Computed values

Formula & Space group & Functional & Result \\
\hline
monoclinic Pb$_2$Nb$_2$O$_3$(SeO$_3$)$_4$ & C2/c & r²SCAN & mean atoms-in-molecules (AIM) basin volume for Pb 21.2 Å^3; mean atoms-in-molecules (AIM) basin volume for Nb 9.3 Å^3; mean atoms-in-molecules (AIM) basin volume for Se 15.9 Å^3; mean atoms-in-molecules (AIM) basin volume for O 15.3 Å^3 \\
NaCoCrF6 & P-31c & r2SCAN+U & T$_C$ 3.9 K; mean-field ordering temperature 7.6 K; Curie-Weiss temperature θ$_{CW}$ 7.6 K; width of the magnon spectrum 2.7 meV; spin-wave stiffness constant D 1.7 meV Å²; exchange stiffness coefficient 0.04 pJ/m \\
In4SiS4 & Cc & r2SCAN+rVV10 & pressure derivative of the band gap -113 meV/GPa; calculated band-gap deformation potential dE_g/d ln V 2.66 eV; calculated V(∂E$_g$^dir/∂V) 2.36 eV; bulk modulus (K) 23.5 GPa \\
La2CoP & Amm2 & r²SCAN & J$_s$ 0.029 T; spin polarisation at the Fermi level -40 % \\